DFT results

the TiCl* to Ti* + Cl* step over Al-terminated Al3Ti(110) pre-covered by Al(CH3) at 5.7 per nm² (1.4 nm² of surface per periodic cell) was studied in harmonic transition-state theory on r2SCAN+rVV10//rev-vdW-DF2 (remark: the same calculation in rev-vdW-DF2 missed its lab check on clean surfaces' barriers; the layer rearranges into a lower form than its reference; an adsorbed state may be short-lived; the layer has a lower arrangement that the search missed; the search may have missed a lower arrangement of the layer; no saddle, and the path may rise further), where its log10 of the site-normalized backward rate constant in s⁻¹ at unit coverages, 300 °C equals 6.4.
the dissociation of adsorbed SiHCl3 into adsorbed SiHCl2 and Cl on Ni/Si-terminated NiSi(010) (b < a < c setting) was studied in harmonic transition-state theory on RPBE//rev-vdW-DF2, where its log10 of the site-normalized backward rate constant in s⁻¹ at unit coverages, 300 °C equals 5.8 and its common logarithm of the reaction probability per molecule striking the surface from the gas at 300 °C equals -8.0.
Within harmonic transition-state theory on RPBE//rev-vdW-DF2, the decomposition of SiH3CH3* to SiH2CH3* + H* over silicon-terminated Mo3Si(110) with preadsorbed bromine (7.4 atoms/nm²) (1.35 nm² of surface per periodic cell) (remark: the layer rearranges into a higher form than its reference, and a lower one may exist) is found to have a log10 of the site-normalized backward rate constant in s⁻¹ at unit coverages, 300 °C of 6.1 and a log10 of the reactive sticking coefficient at 300 °C, neglecting site blocking by the layer of -20.8.
the reaction HI* → H* + I* on Rh(111) precovered with 2.5 Me-amd per nm² (1.57 nm² cell, Me-amd: N,N'-dimethylacetamidinate) was studied in harmonic transition-state theory on RPBE//rev-vdW-DF2 (remark: the saddle is mainly another motion than the bond's breaking), where its log10 of the site-normalized backward rate constant in s⁻¹ at unit coverages, 300 °C equals -5.0.
HCOOH* → CHOH* + O* on Ru(10-15) precovered with 2.2 tmm nm⁻² (1.35 nm² cell, tmm: trimethylenemethane) was studied in harmonic transition-state theory on r2SCAN+rVV10//rev-vdW-DF2 (remark: the same calculation in rev-vdW-DF2 missed its lab check on clean surfaces' barriers; the layer rearranges into a lower form than its reference; the layer has a lower arrangement that the search missed; counts from the reactant's rearranged layer; the search may have missed a lower arrangement of the layer), where its log10 of the site-normalized backward rate constant in s⁻¹ at unit coverages, 300 °C equals -1.4.
Within harmonic transition-state theory on RPBE//rev-vdW-DF2, the surface reaction Si2H6_ads → SiH3SiH2_ads + H_ads on Ir(211) with 12.8 × 10¹⁴ cm⁻² of preadsorbed F (1.09 nm² of surface per periodic cell) (remark: the layer rearranges into a higher form than its reference, and a lower one may exist; an adsorbate has partly split; an adsorbed state may be short-lived; the barrier may be too low, as DFT didn't follow the whole path; an earlier saddle may be higher) is found to have a log10 of the site-normalized backward rate constant in s⁻¹ at unit coverages, 300 °C of 7.2.
the reaction Al(CH3CH(CH2)CH3)3Cl* + Co(tmeda)Cl* → Co(CH3CH(CH2)CH3)(tmeda)Cl* + Al(CH3CH(CH2)CH3)2Cl* on Al/Co-terminated CoAl(110) (tmeda: tetramethylethylenediamine) was studied in harmonic transition-state theory on optB88-vdW//rev-vdW-DF2 (remark: the same calculation in rev-vdW-DF2 missed its lab check on barriers; a bond is so stretched that an adsorbate may be little more than its pieces; only an estimate, as no saddle converged), where its log10 of the site-normalized backward rate constant in s⁻¹ at unit coverages, 300 °C equals -8.7.
Within harmonic transition-state theory on r2SCAN+rVV10//rev-vdW-DF2, the surface reaction CH3CH2OH_ads → CH3CH2O_ads + H_ads on Mo(110) with 8.9 × 10¹⁴ cm⁻² of preadsorbed Cl (1.12 nm² of surface per periodic cell) (remark: the same calculation in rev-vdW-DF2 missed its lab check on clean surfaces' barriers; the layer rearranges into a higher form than its reference, and a lower one may exist) is found to have a log10 of the site-normalized backward rate constant in s⁻¹ at unit coverages, 300 °C of 1.0.
the reaction Si2H6* → 2 SiH3* on Si-terminated IrSi(011) (axes b < a < c) precovered with 5.1 F per nm² (1.57 nm² of surface per periodic cell) was studied in harmonic transition-state theory on rev-vdW-DF2 (remark: this method missed its lab check on clean surfaces' barriers; only an estimate, as no saddle converged; further bonds break past the saddle), where its log10 of the site-normalized backward rate constant in s⁻¹ at unit coverages, 300 °C equals -13.4.
Within harmonic transition-state theory on RPBE//rev-vdW-DF2, the reaction Zn(C2H5)2Br* → Zn(C2H5)2* + Br* on W(110) (remark: only an estimate, as no saddle converged; a reactant or product has no intact minimum) is found to have a log10 of the site-normalized backward rate constant in s⁻¹ at unit coverages, 300 °C of -5.9.
the reaction Ru(C6H6)* → Ru(cyclo[CCHCHCHCHCH])* + H* on Al/Ru-terminated RuAl(110) was studied in harmonic transition-state theory on optB88-vdW//rev-vdW-DF2 (remark: the same calculation in rev-vdW-DF2 missed its lab check on barriers; an adsorbate's ring lies on the surface, and has nearly left its metal), where its log10 of the site-normalized backward rate constant in s⁻¹ at unit coverages, 300 °C equals 3.6.
the Langmuir–Hinshelwood step Si3H8* + Br* → SiH3SiH2SiH2* + HBr* on the Si-terminated (10-11) plane of hexagonal-phase MoSi2 was studied in harmonic transition-state theory on rev-vdW-DF2 (remark: this method missed its lab check on barriers; a bond is so stretched that an adsorbate may be little more than its pieces), where its log10 of the site-normalized backward rate constant in s⁻¹ at unit coverages, 300 °C equals 0.9.
the reaction H2* → 2 H* on Si-terminated PtSi(011) (axes b < a < c) precovered with 15.8 Si per nm² (1.58 nm² of surface per periodic cell) was studied in harmonic transition-state theory on r2SCAN+rVV10//rev-vdW-DF2 (remark: the same calculation in rev-vdW-DF2 missed its lab check on clean surfaces' barriers; the surface itself rearranges; the layer rearranges into a lower form than its reference; an adsorbed state may be short-lived; the search may have missed a lower arrangement of the layer), where its log10 of the site-normalized backward rate constant in s⁻¹ at unit coverages, 300 °C equals -2.5.
Rh(CO)2* → Rh(CO)* + CO* on the Al/Rh-terminated RhAl(110) surface with 11.9 preadsorbed Al atoms/nm² (1.01 nm² of surface per periodic cell) was studied in harmonic transition-state theory on RPBE//rev-vdW-DF2 (remark: the surface itself rearranges; the barrier may be too high, as the path starts above the reactants' lowest state), where its log10 of the site-normalized backward rate constant in s⁻¹ at unit coverages, 300 °C equals 5.7.
Within harmonic transition-state theory on optB88-vdW//rev-vdW-DF2, the reaction Ta(NH3)Cp(CO)2* → TaCp(CO)2* + NH3* on N-terminated ε-TaN(10-11) (remark: the same calculation in rev-vdW-DF2 missed its lab check on barriers; a pose with a barely broken bond is lower; further bonds break past the saddle) is found to have a log10 of the site-normalized backward rate constant in s⁻¹ at unit coverages, 300 °C of 1.1.
Within harmonic transition-state theory on rev-vdW-DF2, the reaction Ir(EtCp)(cod)* → Ir(cyclo[C(CHCH3)CHCHCHCH])(cod)* + H* on Al/Ir-terminated IrAl(110) (cod: 1,5-cyclooctadiene) (remark: this method missed its lab check on barriers; an adsorbate's ring lies on the surface, and has nearly left its metal) is found to have a log10 of the site-normalized backward rate constant in s⁻¹ at unit coverages, 300 °C of -6.1.
Within harmonic transition-state theory on r2SCAN+rVV10//rev-vdW-DF2, the reaction TiCp2* → Ti(cyclo[CCHCHCHCH])(Cp)* + H* on Si-terminated TiSi(210) (axes b < c < a) (remark: the same calculation in rev-vdW-DF2 missed its lab check on barriers; an adsorbate's ring lies on the surface, and has nearly left its metal) is found to have a log10 of the site-normalized backward rate constant in s⁻¹ at unit coverages, 300 °C of 6.4.
Within harmonic transition-state theory on optB88-vdW//rev-vdW-DF2, the reaction SiBrI3* → SiI3* + Br* on Si-terminated C49-TiSi2(021) (axes a < c < b) (remark: the same calculation in rev-vdW-DF2 missed its lab check on barriers; the surface itself rearranges; an adsorbate has partly split; a lower path, on which other bonds change too, may exist; further bonds break past the saddle) is found to have a log10 of the site-normalized backward rate constant in s⁻¹ at unit coverages, 300 °C of -5.0.
Within harmonic transition-state theory on optB88-vdW//rev-vdW-DF2, the reaction SiH2Cl2* → SiH2Cl* + Cl* on Ni-terminated δ-Ni2Si(100) (axes b < a < c) precovered with 5.7 Cl per nm² (1.05 nm² of surface per periodic cell) (remark: the same calculation in rev-vdW-DF2 missed its lab check on clean surfaces' barriers; the barrier may be too high, as the path starts above the reactants' lowest state) is found to have a log10 of the site-normalized backward rate constant in s⁻¹ at unit coverages, 300 °C of 4.0 and a log10 of the reactive sticking coefficient at 300 °C, neglecting site blocking by the layer of -0.8.
the reaction Cu(CH3N(CH2)CH2CH(CH3)O)(dmap)* → Cu(dmap)* + CH3N(CH2)CH2CH(CH3)O* on Al/Cu-terminated θ-CuAl2(101) (dmap: 1-dimethylamino-2-propoxide) was studied in harmonic transition-state theory on optB88-vdW//rev-vdW-DF2 (remark: the same calculation in rev-vdW-DF2 missed its lab check on barriers; the surface itself rearranges; no saddle was found on the path), where its log10 of the site-normalized backward rate constant in s⁻¹ at unit coverages, 300 °C equals 3.5.
Within harmonic transition-state theory on optB88-vdW//rev-vdW-DF2, the elementary step Ni(PF3)* → Ni* + PF3* on the Al-terminated Ni2Al3(10-11) slab (remark: the same calculation in rev-vdW-DF2 missed its lab check on barriers; an adsorbate has partly split; the barrier may be too low, as DFT didn't follow the whole path; an earlier saddle may be higher) is found to have a log10 of the site-normalized backward rate constant in s⁻¹ at unit coverages, 300 °C of 2.1.
Within harmonic transition-state theory on rev-vdW-DF2, the surface reaction Mo(HBr)NBr2(ads) → MoNBr2(ads) + HBr(ads) on Mo/N-terminated β-Mo2N(001) (remark: this method missed its lab check on barriers; the saddle has no imaginary mode on a rigid slab) is found to have a log10 of the site-normalized backward rate constant in s⁻¹ at unit coverages, 300 °C of 11.5.
the reaction COH* → OH* + C* on Si/Ti-terminated Ti5Si3(0001) was studied in harmonic transition-state theory on optB88-vdW//rev-vdW-DF2 (remark: the same calculation in rev-vdW-DF2 missed its lab check on barriers; the program warned about an electronic state; an adsorbed atom has sunk below the surface), where its log10 of the site-normalized backward rate constant in s⁻¹ at unit coverages, 300 °C equals -31.3.
the reaction Pt(MeCp)(CH3)3* + O* → Pt(cyclo[C(CH2)CHCHCHCH])(CH3)3* + OH* on Pt(111) was studied in harmonic transition-state theory on r2SCAN+rVV10//rev-vdW-DF2 (remark: the same calculation in rev-vdW-DF2 missed its lab check on barriers; an adsorbate's ring lies on the surface, and has nearly left its metal), where its log10 of the site-normalized backward rate constant in s⁻¹ at unit coverages, 300 °C equals -4.3.
Within harmonic transition-state theory on r2SCAN+rVV10//rev-vdW-DF2, the reaction SiH2Cl2* → SiH2Cl* + Cl* on Ru/Si-terminated CsCl-type RuSi(110) with 2.1 trimethylenemethane (tmm) per nm² preadsorbed (0.97 nm² cell, tmm: trimethylenemethane) (remark: the same calculation in rev-vdW-DF2 missed its lab check on clean surfaces' barriers; the barrier may be far too high, as the path may not begin at the reactant's lowest pose) is found to have a log10 of the site-normalized backward rate constant in s⁻¹ at unit coverages, 300 °C of 1.6 and a log10 of the reactive sticking coefficient at 300 °C, neglecting site blocking by the layer of 0.0.
the reaction NbHCp2* → NbCp2* + H* on Si-terminated NbSi2(10-12) was studied in harmonic transition-state theory on rev-vdW-DF2 (remark: this method missed its lab check on barriers; an adsorbate's ring lies on the surface, and has nearly left its metal; the surface itself rearranges; the barrier may be far too high, as the path may not begin at the reactant's lowest pose), where its log10 of the site-normalized backward rate constant in s⁻¹ at unit coverages, 300 °C equals 5.2.
Within harmonic transition-state theory on optB88-vdW//rev-vdW-DF2, scission of surface-bound Ti(HI)(NH)I3 into surface-bound Ti(NH)I3 and HI on the N/Ti termination of TiN(100) (remark: the same calculation in rev-vdW-DF2 missed its lab check on barriers; a lower minimum than the products' lies just after the saddle) is found to have a log10 of the site-normalized backward rate constant in s⁻¹ at unit coverages, 300 °C of 11.3.
Within harmonic transition-state theory on RPBE//rev-vdW-DF2, SiFI2* → SiI2* + F* on Co/Si-terminated CoSi2(110) (remark: an adsorbate has partly split) is found to have a log10 of the site-normalized backward rate constant in s⁻¹ at unit coverages, 300 °C of 8.2.
Within harmonic transition-state theory on RPBE//rev-vdW-DF2, SiH2I2* → SiH2I* + I* on Co/Si-terminated CoSi(100) with 1.9 Cp/nm² preadsorbed (1.56 nm² of surface per periodic cell) (remark: the barrier may be too high, as the path starts above the reactants' lowest state) is found to have a log10 of the site-normalized backward rate constant in s⁻¹ at unit coverages, 300 °C of 3.3 and a log10 of the reactive sticking coefficient at 300 °C, neglecting site blocking by the layer of -1.1.
Within harmonic transition-state theory on RPBE//rev-vdW-DF2, the reaction cyclo[C(CH3)(NCH3)N(CH3)Si]* → SiN(C(CH3)(NCH3))(CH3)* on Ni(111) (remark: the saddle has no imaginary mode on a rigid slab) is found to have a log10 of the reverse rate constant in s⁻¹ at 300 °C of 0.5.
Within harmonic transition-state theory on r2SCAN+rVV10//rev-vdW-DF2, the reaction Al(CH3)3* → Al(CH3)2* + CH3* on Al/Ni-terminated NiAl(110) precovered with 2.4 dmap per nm² (1.64 nm² cell, dmap: 1-dimethylamino-2-propoxide) (remark: the same calculation in rev-vdW-DF2 missed its lab check on clean surfaces' barriers; the layer rearranges into a higher form than its reference, and a lower one may exist; the layer rearranges into a lower form than its reference; the layer has a lower arrangement that the search missed; the saddle has no imaginary mode on a rigid slab) is found to have a log10 of the site-normalized backward rate constant in s⁻¹ at unit coverages, 300 °C of 6.2.
Within harmonic transition-state theory on RPBE//rev-vdW-DF2, SiH2Cl2(ads) → SiH2Cl(ads) + Cl(ads) on Si-terminated TaSi2(10-12), N(CH3)2-precovered at 3.9 nm⁻² (1.53 nm² of surface per periodic cell) (remark: the layer rearranges into a higher form than its reference, and a lower one may exist; further bonds break past the saddle) is found to have a log10 of the site-normalized backward rate constant in s⁻¹ at unit coverages, 300 °C of 3.4 and a log10 of the reactive sticking coefficient at 300 °C, neglecting site blocking by the layer of -21.3.